## gaseous FeCl2(CO)3, name: tricarbonyldichloroiron
binary-encounter-Bethe (BEB) theory on Hartree-Fock orbitals with an ωB97M-V threshold results
remark: not checked against measurements; Hartree-Fock's electronic state may differ from DFT's; a ground state's spin is unsure
total cross section for ionization by electron impact at 10 eV: 0.0678 Å²
total cross section for ionization by electron impact at 12 eV: 0.360 Å²
total cross section for ionization by electron impact at 15 eV: 2.07 Å²
total cross section for ionization by electron impact at 20 eV: 4.93 Å²
total cross section for ionization by electron impact at 30 eV: 10.1 Å²
total cross section for ionization by electron impact at 50 eV: 14.8 Å²

## methylated amorphous SiO2 (a model of SiOCH), with 2.8 Si-CH3 and 1.4 OH per nm², reaction C5H9O2* + H2 → tBuCOOH + H* at a full inhibitor layer of pivalic acid (bound by tBuCOOH + OH* → C5H9O2* + H2O; 0.7 per nm²), 1.45 nm² cell, gas at 10 Pa
transition-state theory on HSE06-D3(BJ)//r²SCAN+rVV10 results
remark: r2SCAN+rVV10 missed its lab check on layers' densities and losses; one patch of a glass that a learned potential made; the slab may have a lower form
common logarithm of the net per-site reaction rate in s⁻¹ at 150 °C, competition from other reactions ignored: -18.3
common logarithm of the net per-site reaction rate in s⁻¹ at 250 °C, competition from other reactions ignored: -14.4
common logarithm of the net per-site reaction rate in s⁻¹ at 350 °C, competition from other reactions ignored: -11.8
common logarithm of the net per-site reaction rate in s⁻¹ at 450 °C, competition from other reactions ignored: -9.8

## reaction PhEt* → cyclo[C(CHCH3)CHCHCHCHCH]* + H* on Mo(110), PhEt: ethylbenzene
harmonic transition-state theory on optB88-vdW//rev-vdW-DF2 results
remark: the same calculation in rev-vdW-DF2 missed its lab check on barriers
log10 of the forward rate constant in s⁻¹ at 200 °C: 11.2
log10 of the forward rate constant in s⁻¹ at 300 °C: 11.4
log10 of the forward rate constant in s⁻¹ at 400 °C: 11.6
log10(k_rev/s⁻¹) at 300 °C, per site at unit coverages: 6.0
log10 of the reactive sticking coefficient at 300 °C: 0.0

## Ta atom dissolved interstitially in amorphous Ta₂N, initially placed in the largest voids and relaxed, averaged over sites
PBEsol on r²SCAN geometries results
remark: not checked against measurements; a learned potential made the glass; the glass settled further at some sites
solution energy referenced to bulk Ta: -0.13 eV

## HCO adsorbed on the (010) surface of NiSi with mixed Ni/Si termination (lattice parameters b < a < c)
RPBE//rev-vdW-DF2 results
remark: the same calculation in rev-vdW-DF2 missed its lab check
formation energy w.r.t. CH₄(g) + H₂O(g) + H₂(g): 1.42 eV

## CuAl₂ (I4/mcm, #140), Ti_Al + H_i defect complex, θ phase structure, 96-site supercell, 3.49 Å apart, sharing no host neighbours, H beside 2 Al
r²SCAN results
remark: not checked against measurements; the interaction reaches far, so further shells and periodic images may matter
binding energy Eb (positive values indicate an attractive interaction): -0.073 eV

## wurtzite InN (P63mc), interstitial Ta
DD-RSH-CAM + a hydrogenic model with r²SCAN's band mass results
remark: an unsure finite-size correction; a lower state may be missing; spin-orbit coupling matters here, and is left out; less sure for a partly filled d or f shell; the guest may have taken a host atom's site; this method missed its lab check
(5+/4+) level relative to the valence band maximum: 0.55 eV
(5+/4+) level's depth below the conduction band minimum: 0.13 eV

## reaction Cu(hfac)2* → Cu(CF3C(O)CC(CF3)O)(hfac)* + H* on Cu(111), hfac: hexafluoroacetylacetonate
rev-vdW-DF2 results
remark: this method puts whole depositions too far uphill
reaction energy with each species adsorbed separately: 0.36 eV

## Nd-doped rocksalt GaN with 4.17% of the cation sites substituted, zero pressure, one Ga₄₆Nd₂N₄₈ SQS
HSE06 on r²SCAN+rVV10 geometries results
remark: this method missed its lab check; 4f levels left out
computed E_gap (counting any defect levels): 1.72 eV

## (0001)-cut slab of B4 (wurtzite, P63mc) GaN with 6 cationic layers and vacuum on both sides, (2×2) surface cell, NH₂⁻ on the positive face and H⁺ on the negative face, 3 of each added per 35 Å²
r²SCAN+rVV10 results
remark: the same calculation in HSE06 missed its lab check; sensitive to the arrangement of H; the k-mesh can miss a band edge
ionisation potential from the bulk valence band maximum at the positively polarised face: 5.69 eV
ionisation energy from the bulk band edge (polarisation's negative face): 4.27 eV

## 4H-SiC, complex formed by nitrogen replacing carbon and a silicon vacancy, 4H polytype, charge -3, on the Si site with 4 C at 1.88 to 1.89 Å and the C site with 4 Si at 1.88 to 1.90 Å, atom: Si with 1 N at 1.76 Å and 3 C at 1.88 to 1.90 Å, 1.8 Å from the defect
r²SCAN results
ground-state partial charge on silicon from Bader analysis: 2.81 e
defect-induced change in the Bader charge on silicon: 0.08 e

## InGaZnO₄ (P2/m, #10), zinc on the gallium site, cation-ordered structure, total magnetic moment 1 μB for q = 0 and 0 μB for q = -1
r²SCAN results
generalized coordinate change ΔQ, charge states 0/-1: 1.16 amu^½ Å
ΔR_max between charge states 0 and -1: 0.12 Å